Calculated properties

hexagonal Ge3Hf3N8 (P-6), (0001)-plane biaxial strain: -1%
functional: TPSS
mean electron effective mass: 0.31 electron masses

orthorhombic InB5N3P3 (Amm2)
functional: r²SCAN+D3(BJ)
volume: 15.3 Å³ per atom